First-principles data

tetragonal MnGa2O4 in I-4, #82, Fe(Mn) center, site fraction 1/5 / HISS (remark: doubtful) / calculated widest gap near the Fermi level 2.918 eV
LaGe3 in R-3m, Si substituting for Ge (12-fold site), 11.1% Si / PBEsol+D3(BJ) / density of states within about 0.4 eV of the Fermi level 0.403 states/eV per atom
TaWMo in I4mm / LDA (remark: doubtful: it includes the strain energy of another functional's geometry) / formation energy -0.14 eV per atom
InGaAl3As3Sb2 in C222 / HSE06 / calculated band gap 1.45 eV
tetragonal UCu2Ge2 in I4/mmm, #139, (100) facet, 7.9 Å thick film / r2SCAN / net magnetic moment 0.61 μB per atom
rhombohedral Y2PtTe in R3m, #160 / PBEsol / volume 26.4 Å³ per atom
monoclinic Zr3Nb4N7 in Cm, #8, V(Zr)^{0} center (site 3 of 3), 42-atom host supercell / r2SCAN / density of states within about 0.4 eV of the Fermi level 0.245 states/eV per atom
monoclinic CdHg3Mg4S2Se6 in Cm, #8 / HSE06 / formation energy -0.91 eV per atom
KAsF6 in C2/m, (010) surface, 11.5 Å film / HSE06 / ionization potential 11.30 eV
cubic perovskite CsMnCl3, V(Cs)^{0} center, 40-atom host supercell / LDA (remark: doubtful) / net spin moment of the cell 0.000 μB / largest spin moment on one atom 4.061 μB
orthorhombic Y4AlSe2 in Cmcm, #63, (110) facet, 7.6 Å thick film / WC (remark: doubtful: it includes the strain energy of another functional's geometry) / surface energy 1.14 J/m²
monoclinic Ge2ZrF8 in C2/m, #12, isolated sheet, 2 layers thick / r2SCAN+rVV10 / electron affinity 2.42 eV